formula; case; theory; remark; result
reaction of Nb(CH3O)5 with N2H4 to form Nb(NH2NH)(CH3O)4 and CH3OH in the gas phase; -; ωB97M-V//ωB97X-D3(BJ); this method missed its lab check on transition metals' reaction enthalpies; "enthalpy change of the reaction at 298 K 26.8 kJ mol⁻¹; Gibbs free energy of reaction at 100 °C and 1 bar 30.4 kJ mol⁻¹; Gibbs free energy of reaction at 200 °C and 1 bar 30.7 kJ mol⁻¹; Gibbs free energy of reaction at 300 °C and 1 bar 30.8 kJ mol⁻¹; Gibbs free energy of reaction at 400 °C and 1 bar 30.7 kJ mol⁻¹"
gaseous CoCp(py); name: (cyclopentadienyl)(pyridine)cobalt; ωB97M-V without VV10//ωB97X-D3(BJ); -; permanent dipole moment (PDM) 6.97 D
C2H2 adsorbed on Ru/Si-terminated CsCl-type RuSi(110) precovered with 14.4 Si per nm²; 0.97 nm² cell; rev-vdW-DF2; "the surface itself rearranges; an adsorbed state may be short-lived"; "shortest C–Si bond length between adsorbate and surface 1.92 Å; length of the C–H bond in the adsorbed state 1.10 Å; d(C–C) in the adsorbate 1.56 Å"
bond-breaking step CH3CH2OH* → CH3CH2O* + hydrogen adatom on molybdenum (110) with a preadsorbed N(CH3)2 density of 4.5 nm⁻²; 1.12 nm² cell; r2SCAN+rVV10//rev-vdW-DF2; "the same calculation in rev-vdW-DF2 missed its lab check on clean surfaces' barriers; the layer rearranges into a higher form than its reference, and a lower one may exist; any barrier to entering the layer is left out"; E_TS relative to the gas-phase reactant -0.14 eV